Computed values

## aluminum (Fm-3m, #225), Zr on Al's site at the 1/2⟨110⟩ edge dislocation, b = 1/2⟨110⟩, line direction ⟨112⟩, slip plane (111), defect spacing of 9.8 Å along the line
PBEsol results
shortest bond length of Zr at the dislocation core: 2.80 angstrom
net charge of Zr at the dislocation core from Löwdin population analysis: 0.19 e
distance of the lowest-energy site from the dislocation core centre: 2.8 angstrom
excess Voronoi cell volume at its preferred segregation site in the solute-free core: 8.0 %